## WMo3Se2Te6 in P-6m2, I substituting for Se, 1 in 6
vdW-DF-cx results
remark: doubtful
cell spin magnetic moment: 0.000 μB
largest single-site spin moment (m_max): 0.000 μB

## Sn3ZnO4 in #25
MACE-MPA-0+D3(BJ) (machine-learned potential) results
lowest q = 0 optical phonon frequency ν_opt (minus sign if imaginary): 61.92 1/cm